Simulation summary

BaTiO3 in C2221, orthorhombic | r²SCAN+D3(BJ)-ATM | E_form: -3.45 eV atom⁻¹ [measured: BaTiO3 (P4mm): formation enthalpy = -1659.8 kJ/mol (298 K)]
Co2Cu5 in R-3m, rhombohedral | optPBE-vdW (remark: doubtful: it includes the strain energy of another functional's geometry) | E_form: 0.05 eV atom⁻¹